formula  space group  functional  density of states within about 0.2 eV of the Fermi level [states/eV per atom]
FrCuAs  C2/m  r²SCAN+D3(BJ)-ATM+SOC  0.619